Calculated properties

Y$_2$PdAg in Fm$\bar{3}$m by DFT-PBEsol -> Poisson's ratio ν$_H$ in the Hill approximation 0.345
MgSc$_3$S in Pm$\bar{3}$m by DFT-PBEsol -> Poisson's ratio ν$_H$ in the Hill approximation 0.225
platinum (Pt) in Fm$\bar{3}$m by DFT-PBEsol -> Poisson's ratio ν$_H$ in the Hill approximation 0.394, polycrystalline longitudinal sound velocity 4.186 km s⁻¹, transverse elastic wave velocity in the polycrystal 1.750 km s⁻¹, elastic-constant Debye temperature T$_D$ 238.9 K; vs observed: Poisson's ratio = 0.39 (298 K, annealed), longitudinal speed of sound = 4080 m/s (fcc, 293 K), transverse speed of sound = 1690 m/s (fcc), Debye temperature = 225 K (average value)
MoNi5 in F-43m by DFT-HSE06 -> Poisson's ratio ν$_H$ in the Hill approximation 0.365
Mo$_3$Cu in Pm$\bar{3}$n by EAM (force field) -> Poisson's ratio ν$_H$ in the Hill approximation 0.292, polycrystalline longitudinal sound velocity 5.881 km s⁻¹, transverse elastic wave velocity in the polycrystal 3.190 km s⁻¹, elastic-constant Debye temperature T$_D$ 425.1 K
Rb2LiHgF6 in Fm-3m by DFT (LDA) -> Poisson's ratio ν$_H$ in the Hill approximation 0.303, polycrystalline longitudinal sound velocity 4.140 km s⁻¹, transverse elastic wave velocity in the polycrystal 2.200 km s⁻¹, elastic-constant Debye temperature T$_D$ 302.9 K
MoFeCo$_3$ in P1 by DFT-PBEsol (remark: doubtful: it relaxed to a cell whose proportions differ from the given one's by over 8%) -> Poisson's ratio ν$_H$ in the Hill approximation 0.308, polycrystalline longitudinal sound velocity 6.182 km s⁻¹, transverse elastic wave velocity in the polycrystal 3.255 km s⁻¹, elastic-constant Debye temperature T$_D$ 482.3 K
Ca2Ru2BC in P4mm by DFT-PBEsol (remark: doubtful) -> Poisson's ratio ν$_H$ in the Hill approximation 0.137
Ti$_6$CSb$_2$ in Fm$\bar{3}$m by DFT-PBEsol -> Poisson's ratio ν$_H$ in the Hill approximation 0.407
KScTeS in C2/m by MACE-MPA-0 (machine-learned potential) -> Poisson's ratio ν$_H$ in the Hill approximation 0.267, polycrystalline longitudinal sound velocity 3.917 km s⁻¹, transverse elastic wave velocity in the polycrystal 2.208 km s⁻¹, elastic-constant Debye temperature T$_D$ 238.7 K
NaCaP in F$\bar{4}$3m by DFT-PBEsol -> Poisson's ratio ν$_H$ in the Hill approximation 0.241, polycrystalline longitudinal sound velocity 5.931 km s⁻¹, transverse elastic wave velocity in the polycrystal 3.464 km s⁻¹, elastic-constant Debye temperature T$_D$ 390.1 K
Mg2NbIr in F-43m by DFT-PBEsol -> Poisson's ratio ν$_H$ in the Hill approximation 0.301, polycrystalline longitudinal sound velocity 5.222 km s⁻¹, transverse elastic wave velocity in the polycrystal 2.784 km s⁻¹, elastic-constant Debye temperature T$_D$ 366.4 K
Ru5Pt3Al8 in Pm-3m by DFT-PBEsol -> Poisson's ratio ν$_H$ in the Hill approximation 0.266, polycrystalline longitudinal sound velocity 6.151 km s⁻¹, transverse elastic wave velocity in the polycrystal 3.476 km s⁻¹, elastic-constant Debye temperature T$_D$ 484.9 K
Co$_{11}$Pb$_5$ in Pm$\bar{3}$m by DFT-PBEsol -> Poisson's ratio ν$_H$ in the Hill approximation 0.410, polycrystalline longitudinal sound velocity 3.696 km s⁻¹, transverse elastic wave velocity in the polycrystal 1.446 km s⁻¹, elastic-constant Debye temperature T$_D$ 201.3 K
ScWCr$_4$ in F$\bar{4}$3m by DFT-HSE06 -> Poisson's ratio ν$_H$ in the Hill approximation 0.351
Ba$_3$Ta$_4$O$_{12}$ in Im$\bar{3}$m by DFT-HSE06 -> Poisson's ratio ν$_H$ in the Hill approximation 0.254